DFT results

* orthorhombic Bi₉Cd₄Sr₉ (space group Pbam), +2% biaxial strain in the (010) plane: HISS computed VBM–CBM gap 0.00 eV
* CoCu (space group P-3m1), at 15 GPa: PET-OMat-S (machine-learned potential) average volume per atom 10.4 A^3/atom
* monoclinic NiPt₄Co₂Ru (space group P2/m): PET-OMat-S (machine-learned potential) (remark: without LO-TO splitting) highest Γ-point phonon frequency 233 cm-1
* rhombohedral SnGa₃Co₄ (space group R-3m): r²SCAN net spin moment 0.31 μB/atom